DFT results

At the r2SCAN meta-GGA level, Co3Ni7Si2 [P-3m1] shows an E_f of -0.21 eV/atom.

At the r2SCAN meta-GGA level, BaMnAgAs2 [I-4m2] shows an E_f of -0.73 eV/atom.

According to DFT (PBE), the strontium calcium selenide SrCa3Se4 [P3m1] has an E_f of -1.96 eV/atom.

At the HSE06 hybrid DFT level, the sodium thallium oxide Na5TlO3 [P3m1] shows an E_f of -1.06 eV/atom.